Calculated properties

HSE06 hybrid DFT predicts that a neutral Sc vacancy in ScZr3N (Pm-3m) (35-atom cell) has a density of states within about 0.4 eV of the Fermi energy of 0.669 states/eV per atom.
HSE06 hybrid DFT gives Ag<sub>5</sub>Cu<sub>4</sub>(10-10) surface (P31m, #157) (8.3 Å slab) (remark: doubtful: it includes the strain energy of another functional's geometry) a surface energy γ of 1.0 J/m².